Compound, Space group, Method, Result
Cs6PdTa4F28, "P-1, no. 2", r2SCAN+rVV10, mass per unit volume 4.96 g/cm^3; energy above the lowest-energy combination of other phases 31 meV per atom; cohesive energy 5.07 eV atom⁻¹
Li2IrSb, F-43m, r2SCAN+rVV10, mass per unit volume 9.15 g/cm^3; energy above the lowest-energy combination of other phases 83 meV per atom; cohesive energy 3.87 eV atom⁻¹; DOS(E_F) 0.43 per eV per atom
ZnBe4Te5, "I-4m2, no. 119", r2SCAN+rVV10, mass per unit volume 5.23 g/cm^3; energy above the lowest-energy combination of other phases 12 meV per atom; cohesive energy 3.44 eV atom⁻¹
MoReO6, Fm-3m, r2SCAN+U, mass per unit volume 5.87 g/cm^3; energy above the lowest-energy combination of other phases 26 meV per atom; DOS(E_F) 0.16 per eV per atom
CsInBr4, "Pnma, no. 62", r2SCAN+rVV10, mass per unit volume 3.99 g/cm^3; cohesive energy 2.94 eV atom⁻¹
AlRhO3, "C2/m, no. 12", DFT-r2SCAN, mass per unit volume 5.60 g/cm^3; energy above the lowest-energy combination of other phases 91 meV per atom; cohesive energy 5.54 eV atom⁻¹
Ti7SiO16, R-3, r2SCANh, mass per unit volume 4.67 g/cm^3; energy above the lowest-energy combination of other phases 276 meV per atom
Cu3SiS4, I-42m, DFT-r2SCAN, mass per unit volume 4.13 g/cm^3; energy above the lowest-energy combination of other phases -18 meV per atom; cohesive energy 4.06 eV atom⁻¹; DOS(E_F) 0.83 per eV per atom
Mg2Ir3Sb, "P-3m1, no. 164", DFT-r2SCAN, mass per unit volume 13.42 g/cm^3; energy above the lowest-energy combination of other phases 52 meV per atom; DOS(E_F) 0.32 per eV per atom
Ir2Pt3P10, "P2_1/c, no. 14", DFT-r2SCAN, mass per unit volume 9.08 g/cm^3; energy above the lowest-energy combination of other phases 13 meV per atom; cohesive energy 5.14 eV atom⁻¹
Fe3Co3Ga2, "Pmmm, no. 47", DFT-r2SCAN, mass per unit volume 8.55 g/cm^3; energy above the lowest-energy combination of other phases 61 meV per atom; cohesive energy 4.39 eV atom⁻¹; DOS(E_F) 0.36 per eV per atom
Ba2Hf2Si3O12, "P2_13, no. 198", DFT-r2SCAN, mass per unit volume 5.53 g/cm^3; energy above the lowest-energy combination of other phases 13 meV per atom; cohesive energy 6.81 eV atom⁻¹
MgIn2Te2Se2, "C2, no. 5", r2SCAN+rVV10, mass per unit volume 4.98 g/cm^3; energy above the lowest-energy combination of other phases 41 meV per atom; cohesive energy 3.25 eV atom⁻¹
MgCd2As2, "P-3m1, no. 164", r2SCAN+rVV10, mass per unit volume 6.03 g/cm^3; energy above the lowest-energy combination of other phases 24 meV per atom; cohesive energy 2.46 eV atom⁻¹
PdPtSe3, "P2/c, no. 13", r2SCAN+rVV10, mass per unit volume 7.62 g/cm^3; energy above the lowest-energy combination of other phases 171 meV per atom; cohesive energy 3.98 eV atom⁻¹; DOS(E_F) 0.24 per eV per atom
Ti2SiC3, "R3m, no. 160", DFT-r2SCAN, mass per unit volume 4.28 g/cm^3; energy above the lowest-energy combination of other phases 209 meV per atom; cohesive energy 6.69 eV atom⁻¹; DOS(E_F) 0.29 per eV per atom
MgIn2P12N22, "Pm, no. 6", DFT-HSE06, mass per unit volume 3.90 g/cm^3; energy above the lowest-energy combination of other phases 68 meV per atom
OsGaAl2, "P4_2/mnm, no. 136", DFT-r2SCAN, mass per unit volume 7.37 g/cm^3; energy above the lowest-energy combination of other phases 41 meV per atom; cohesive energy 4.97 eV atom⁻¹
RbBa3Ca12Nb16O48, Pmmm, DFT-r2SCAN, mass per unit volume 5.31 g/cm^3; energy above the lowest-energy combination of other phases 55 meV per atom; cohesive energy 6.43 eV atom⁻¹; DOS(E_F) 0.29 per eV per atom
K8TaMo7O24, "Pm-3m, no. 221", DFT-r2SCAN, mass per unit volume 5.31 g/cm^3; energy above the lowest-energy combination of other phases 9 meV per atom; cohesive energy 5.37 eV atom⁻¹; DOS(E_F) 0.23 per eV per atom
CaZn9Si2, "I4_1/amd, no. 141", DFT-r2SCAN, mass per unit volume 5.97 g/cm^3; energy above the lowest-energy combination of other phases 162 meV per atom; cohesive energy 2.08 eV atom⁻¹; DOS(E_F) 0.27 per eV per atom
Be2PCl, "Cc, no. 9", DFT-r2SCAN, mass per unit volume 1.92 g/cm^3; cohesive energy 3.76 eV atom⁻¹
NaMgMn2GeAs, "P4mm, no. 99", DFT-r2SCAN, mass per unit volume 4.49 g/cm^3; energy above the lowest-energy combination of other phases 60 meV per atom; cohesive energy 3.10 eV atom⁻¹; DOS(E_F) 0.17 per eV per atom
ZnGeN2, P-4m2, DFT-r2SCAN, mass per unit volume 6.11 g/cm^3; energy above the lowest-energy combination of other phases 50 meV per atom; cohesive energy 4.02 eV atom⁻¹